Computed values

Compound  measured  Theory  Remark  Result
Rh (111)/SiO$_2$ (100) (I$\bar{4}$2d) interface  -  r2SCAN+rVV10 with HSE06 band edges  this method failed a lab check: a barrier's change between two metals on one substrate  electron barrier 3.79 eV; hole barrier 4.03 eV
Mg (10$\bar{1}$1)/polar orthorhombic ZrO$_2$ (110) interface, coincidence cell 3  Mg on ZrO2: Schottky barrier for electrons 2.6 eV (ALD film on (100) Si, internal photoemission)  r2SCAN+rVV10 with HSE06 band edges  this method failed a lab check: a barrier's change between two metals on one substrate  electron barrier 1.25 eV; hole barrier 4.25 eV
Bi (0001)/Ba$_2$Bi$_2$O$_5$ (10$\bar{1}$) interface  -  r2SCAN+rVV10 with HSE06 band edges  this method failed a lab check: a barrier's change between two metals on one substrate  electron barrier 1.17 eV; hole barrier 1.56 eV
ML PdS$_2$ supported on Nb$_2$CS$_2$  -  r2SCAN+rVV10 with HSE06 band edges  this method failed a lab check: a barrier's change between two contacts, against spectra  electron barrier 1.50 eV; hole barrier 0.737 eV
Fm-3m Pd(110) on F-43m InSb(110)  -  r2SCAN+rVV10 with HSE06 band edges  this method failed a lab check: a barrier's change between two metals on one substrate  electron barrier -0.216 eV; hole barrier 0.305 eV
Ag (110)/CuAlTe$_2$ (110) interface  -  r2SCAN+rVV10 with HSE06 band edges  this method failed a lab check: a barrier's change between two metals on one substrate  electron barrier 1.43 eV; hole barrier 0.682 eV
YPt$_2$ (110)/ZrGeTe$_4$ (010) interface  -  r2SCAN+rVV10 with HSE06 band edges  this method failed a lab check: a barrier's change between two metals on one substrate  electron barrier 0.100 eV; hole barrier 0.538 eV
PdSi on Ge(110)  -  r2SCAN with HSE06 band edges  -  electron barrier 0.711 eV; hole barrier -0.0579 eV
R-3m As(0001) on P63/mmc WS2(0001)  -  r2SCAN+rVV10 with HSE06 band edges  this method failed a lab check: a barrier's change between two metals on one substrate  electron barrier 0.398 eV; hole barrier 1.11 eV
NbN deposited on GaAs (001)  NbN on GaAs: Schottky barrier for electrons 0.73 eV (n-type, after 800 C 10 s anneal, I-V)  r2SCAN with HSE06 band edges  this method failed a lab check: a barrier's change between two contacts on one III–V crystal; this method failed a lab check: a barrier's change between two nitrides or other such compounds on Si or Ge  electron barrier 0.944 eV; hole barrier 0.281 eV
WN (0001)/InAs (111)A interface  -  r2SCAN+rVV10 with HSE06 band edges  this method failed a lab check: a barrier's change between two metals on one substrate  electron barrier -0.131 eV; hole barrier 0.422 eV
LaZn$_5$ (0001)/GeSe (100) interface  -  r2SCAN+rVV10 with HSE06 band edges  this method failed a lab check: a barrier's change between two metals on one substrate  electron barrier 0.532 eV; hole barrier 0.800 eV
Cu (001)–La$_2$SiO$_5$ (100) (X1 oxyorthosilicate type) interface  -  r2SCAN+rVV10 with HSE06 band edges  -  electron barrier 2.43 eV
MnAl (001)/Nd$_2$O$_2$Se (01$\bar{1}$1) interface  -  r2SCAN+rVV10 with HSE06 band edges  this method failed a lab check: a barrier's change between two metals on one substrate; 4f levels left out  electron barrier 0.587 eV; hole barrier 2.40 eV
Pt (111)/AsS$_2$ (100) interface  -  r2SCAN+rVV10 with HSE06 band edges  this method failed a lab check: a barrier's change between two metals on one substrate  electron barrier 1.13 eV; hole barrier 0.918 eV
FePt (001)/CuCrO$_2$ (1$\bar{1}$02) interface  -  r2SCAN+rVV10 with HSE06 band edges  this method failed a lab check: a barrier's change between two metals on one substrate  electron barrier 1.51 eV; hole barrier 1.75 eV
Au (111)/Sr$_3$Sn$_2$O$_7$ (001) interface, coincidence cell 2  -  r2SCAN+rVV10 with HSE06 band edges  this method failed a lab check: a barrier's change between two metals on one substrate  electron barrier 1.68 eV; hole barrier 2.45 eV
Fm-3m Cu(111) on R-3m NaLuS2(0001)  -  r2SCAN+rVV10 with HSE06 band edges  this method failed a lab check: a barrier's change between two metals on one substrate  electron barrier 2.80 eV; hole barrier 0.451 eV
Cu (100)/Bi$_2$TeO$_6$ (010) interface  -  r2SCAN+rVV10 with HSE06 band edges  this method failed a lab check: a barrier's change between two metals on one substrate  electron barrier 0.354 eV; hole barrier 2.61 eV
Ti$_2$AlN (0001)/ZnSe (111)A interface  -  r2SCAN+rVV10 with HSE06 band edges  this method failed a lab check: a barrier's change between two metals on one substrate  electron barrier 0.148 eV; hole barrier 2.19 eV
Al (111)/RbDyO$_2$ (10$\bar{1}$4) interface, coincidence cell 3  -  r2SCAN+rVV10 with HSE06 band edges  this method failed a lab check: a barrier's change between two metals on one substrate; 4f levels left out  electron barrier 1.06 eV; hole barrier 3.98 eV
Mg (0001)/rhombohedral BaTiO$_3$ (11$\bar{2}$0) interface  -  r2SCAN+rVV10 with HSE06 band edges  this method failed a lab check: a barrier's change between two metals on one substrate  electron barrier 0.212 eV; hole barrier 3.45 eV
P-3m1 PdTe2(0001) on Fm-3m Rb2TeCl6(111)  -  r2SCAN+rVV10 with HSE06 band edges  this method failed a lab check: a barrier's change between two metals on one substrate  electron barrier 1.21 eV; hole barrier 1.86 eV
Al (100)/KZnF$_3$ (100) interface  -  r2SCAN+rVV10 with HSE06 band edges  this method failed a lab check: a barrier's change between two metals on one substrate  electron barrier 1.94 eV; hole barrier 4.44 eV
P-3m1 PdTe2(0001) on P-3m1 La2O3(0001)  -  r2SCAN+rVV10 with HSE06 band edges  this method failed a lab check: a barrier's change between two metals on one substrate  electron barrier 3.65 eV; hole barrier 1.62 eV
Ca deposited on GaAs (110)  Ca on GaAs: Schottky barrier for electrons 0.56 eV (300 K, n-type; average where reported values spread)  r2SCAN with HSE06 band edges  this method failed a lab check: a barrier's change between two contacts on one III–V crystal; this method failed a lab check: a barrier's change between two nitrides or other such compounds on Si or Ge  electron barrier 0.548 eV; hole barrier 0.677 eV
Cu deposited on In$_2$AsP (110)  -  r2SCAN with HSE06 band edges  this method failed a lab check: a barrier's change between two contacts on one III–V crystal; this method failed a lab check: a barrier's change between two nitrides or other such compounds on Si or Ge  electron barrier -0.139 eV; hole barrier 0.890 eV
Ag on CdS(000-1)  Ag on CdS: Schottky barrier for electrons 0.56 eV (300 K, vacuum cleaved, photoresponse)  r2SCAN with HSE06 band edges  this method failed a lab check: a barrier's change between two contacts on one III–V crystal; this method failed a lab check: a barrier's change between two nitrides or other such compounds on Si or Ge  electron barrier 0.257 eV; hole barrier 1.91 eV
Mo$_3$Si deposited on Ge (110)  -  r2SCAN with HSE06 band edges  -  electron barrier 0.457 eV; hole barrier 0.196 eV
Ag (110)/bixbyite-type Pr$_2$O$_3$ (110) interface  -  r2SCAN+rVV10 with HSE06 band edges  this method failed a lab check: a barrier's change between two metals on one substrate; 4f levels left out  electron barrier 1.95 eV; hole barrier 3.09 eV
LaS (100)/CdSnP$_2$ (100) interface  -  r2SCAN+rVV10 with HSE06 band edges  this method failed a lab check: a barrier's change between two metals on one substrate  electron barrier 0.761 eV; hole barrier 0.438 eV
WB$_2$ (0001)/Cu$_2$CdSnTe$_4$ (001) interface  -  r2SCAN+rVV10 with HSE06 band edges  this method failed a lab check: a barrier's change between two metals on one substrate  electron barrier -0.0342 eV; hole barrier 0.546 eV